Simulation summary

Calculations on the Σ3 (771)/(113)[1-10] asymmetric tilt grain boundary in fcc Ag with RPBE (remark: the same calculation in r2SCAN missed its lab check; sensitive to the k-points) yield a grain boundary energy of 0.193 J m⁻². With r2SCAN, we obtain for the asymmetric 70° (1 -1 0)/(5 -1 -12) GB in C11b-WSi2 (remark: not checked against measurements) a grain boundary energy of 1.82 J m⁻². With r2SCAN, we obtain for (11-26)[1-100] symmetric tilt grain boundary in hcp Re (remark: this method missed its lab check) a grain boundary energy of 1.586 J m⁻² and a GB excess volume per unit area of 0.16 Å. With RPBE, we obtain for the (21-33) twin grain boundary in WC-structure TaN (remark: not checked against measurements; a lower structure may exist) a grain boundary energy of 2.679 J m⁻². Calculations on the (10-12)[1-210] symmetric tilt grain boundary of hcp Ru with r2SCAN (remark: this method missed its lab check) yield a grain boundary energy of 0.97 J m⁻² and an excess volume per area, ΔV/A of 0.09 Å. Calculations on the 47-degree asymmetric boundary joining the (-1 0 1) and (0 0 -1) faces of two MnP-type NiSi grains with RPBE (remark: not checked against measurements; may depend on the cell's size) yield a grain boundary energy of 0.68 J m⁻². Calculations on the symmetric tilt boundary Σ99 (557)[1-10] in Rh (fcc) with RPBE (remark: the same calculation in r2SCAN missed its lab check) yield a grain boundary energy of 1.086 J m⁻². With r2SCAN, we obtain for the (21-32) twin boundary in WC-type WC (remark: not checked against measurements) a grain boundary energy of 3.679 J m⁻² and an excess volume per area, ΔV/A of 0.23 Å. With RPBE, we obtain for the asymmetric 21.8° grain boundary (1 -5 3)/(1 -17 5) (Σ21) in CsCl-type RhAl (remark: not checked against measurements) a grain boundary energy of 1.48 J m⁻². Calculations on the Σ41 (540)[001] symmetric tilt grain boundary in fcc Al with r2SCAN (remark: this method missed its lab check) yield a grain boundary energy of 0.469 J m⁻² and an excess volume per area, ΔV/A of 0.29 Å. Calculations on the (110) twin boundary in B20 CoSi with r2SCAN (remark: not checked against measurements; a lower structure may exist) yield a grain boundary energy of 0.925 J m⁻² and an excess volume per area, ΔV/A of 0.42 Å. Calculations on the Σ7 (21-30)[0001] symmetric tilt grain boundary in hcp Ti with RPBE (remark: the same calculation in r2SCAN missed its lab check; a lower structure may exist; may depend on the cell's size; the boundary is a wide layer) yield a grain boundary energy of 0.553 J m⁻². Calculations on the Σ3 [1-10] (77-2)/(1 1 10) asymmetrical tilt grain boundary in bcc niobium with RPBE (remark: the same calculation in r2SCAN missed its lab check) yield a grain boundary energy of 0.867 J m⁻². With RPBE, we obtain for the Σ11 (332) [1-10] symmetric tilt boundary of face-centered cubic copper (remark: the same calculation in r2SCAN missed its lab check) a grain boundary energy of 0.631 J m⁻². Calculations on the Σ75 (7-51)[11-2] symmetric tilt grain boundary in fluorite NiSi2 with RPBE (remark: not checked against measurements; a lower structure may exist; may depend on the cell's size) yield a grain boundary energy of 0.798 J m⁻². Calculations on the Σ57 (227)[1-10] symmetric tilt grain boundary in fcc Ir with RPBE (remark: the same calculation in r2SCAN missed its lab check) yield a grain boundary energy of 1.284 J m⁻². Calculations on the asymmetric 52.2° grain boundary (3 -4 0)/(2 -11 10) (Σ75) in fcc Au with RPBE (remark: not checked against measurements; sensitive to the k-points; may depend on the cell's size) yield a grain boundary energy of 0.32 J m⁻². Calculations on the Σ5 (210)[001] symmetric tilt grain boundary in rutile SnO2 with PBEsol (remark: not checked against measurements; may depend on the cell's size) yield a grain boundary energy of 1.253 J m⁻². Calculations on the (41-51) twin grain boundary in WC-structure MoP with r2SCAN (remark: not checked against measurements) yield a grain boundary energy of 1.916 J m⁻² and a GB excess volume per unit area of 0.19 Å. With RPBE, we obtain for the Σ17 (530)/[001] symmetric tilt GB in B1-TiN (remark: not checked against measurements) a grain boundary energy of 1.817 J m⁻². With r2SCAN, we obtain for the Σ11 (441)/(-2-25)[1-10] asymmetric tilt grain boundary in bcc Mo (remark: this method missed its lab check) a grain boundary energy of 2.193 J m⁻² and an excess volume per area, ΔV/A of 0.26 Å. Calculations on the (338)[1-10] STGB in C11b MoSi2 with RPBE (remark: not checked against measurements) yield a grain boundary energy of 2.106 J m⁻². Calculations on the Σ9 (221)[1-10] symmetric tilt grain boundary in bcc W with r2SCAN (remark: this method missed its lab check) yield a grain boundary energy of 2.921 J m⁻² and an excess volume per area, ΔV/A of 0.24 Å. Calculations on the Σ3 (771)/(113) asymmetric tilt boundary with a [1-10] tilt axis in diamond-structured Ge with r2SCAN (remark: not checked against measurements; a lower structure may exist) yield a grain boundary energy of 0.348 J m⁻² and a GB excess volume per unit area of 0.05 Å. With PBEsol, we obtain for the asymmetric 46.4° grain boundary (12 -11 5)/(16 -3 -5) (Σ29) in CsCl-type RuAl (remark: not checked against measurements) a grain boundary energy of 1.84 J m⁻². Calculations on the (10-12)[1-210] symmetric tilt grain boundary in AlB2-type TiB2 with PBEsol (remark: not checked against measurements) yield a grain boundary energy of 3.403 J m⁻². With PBEsol, we obtain for the (312) twin boundary in θ-CuAl2 (remark: not checked against measurements) a grain boundary energy of 0.338 J m⁻². With RPBE, we obtain for the asymmetric 44.4° grain boundary (1 -11 5)/(-1 -1 1) (Σ21) in fluorite CoSi2 (remark: not checked against measurements) a grain boundary energy of 1 J m⁻². Calculations on the Σ3 (110) twist grain boundary in rock-salt ZrN with RPBE (remark: not checked against measurements) yield a grain boundary energy of 1.999 J m⁻². With RPBE, we obtain for the asymmetric 48.2° grain boundary (5 -7 1)/(-1 -1 1) (Σ15) in fluorite PtAl2 (remark: not checked against measurements) a grain boundary energy of 0.73 J m⁻². Calculations on the (01-12) twin boundary in corundum Al2O3 with PBEsol (remark: not checked against measurements) yield a grain boundary energy of 0.625 J m⁻². Calculations on the Σ27 (552)[1-10] symmetric tilt grain boundary in CsCl-type NiAl with PBEsol (remark: not checked against measurements) yield a grain boundary energy of 1.301 J m⁻².